| Compound | System | Theory | Remark | Result |
|---|---|---|---|---|
| the aqueous cleavage of the Si-N bond of Si(NHSiH3)2F-NHSiH3 (a cluster model of silicon nitride) by OH⁻ | 3 further explicit waters, etchant at 1 mol/L, associative path | r2SCAN-D4/SMD//B3LYP-D4 | this method missed its lab check; in ωB97M-V/SMD it lies below a neighboring minimum, so is no barrier from that side | Gibbs free energy of the second transition state (H transfer) relative to the separated reactants at 25 °C 7.2 kJ/mol |
| F⁻-induced Si–C bond scission in SiF3–CH3 (low-k SiCOH cluster model) in aqueous solution | 1 further explicit water, etchant at 1 mol/L, associative path | r2SCAN-D4/SMD//B3LYP-D4 | this method missed its lab check; the vibrations don't confirm a saddle; with so few waters the separated reactants lie too high, so the etchant seems too reactive | Gibbs energy of the Si–O bond-forming transition state (TS2) at 25 °C measured from the reactants at infinite separation -9.9 kJ/mol |